DFT results

- trigonal RuCoNiGe6 (space group P3m1, #156): GGA-PBE density 7.482 g/cm³, mean distance to the nearest neighbour 2.469 Å, lattice constant a 4.070 Å, lattice constant c 10.13 Å, mean distance from the Ge site to its first shell of neighbours 2.704 Å
- orthorhombic SbNbTe4 (space group Cmmm, #65): GGA-PBEsol density 6.179 g/cm³, mean distance to the nearest neighbour 2.790 Å, lattice constant a 9.931 Å, lattice constant b 9.942 Å, lattice constant c 3.948 Å, mean distance from the Te site to its 3 nearest neighbours 2.874 Å
- TiSnTe4 (space group P3m1): rVV10 density 5.977 g/cm³, mean distance to the nearest neighbour 2.917 Å, lattice constant a 4.041 Å, lattice constant c 13.30 Å, mean distance from the Ti site to its 6 nearest neighbours 2.846 Å
- hexagonal AgAu4Sn (space group P-6m2, #187): GGA-PBEsol density 15.41 g/cm³, mean distance to the nearest neighbour 2.744 Å, lattice constant a 4.742 Å, lattice constant c 5.614 Å, mean distance from the Sn site to its 11 nearest neighbours 2.941 Å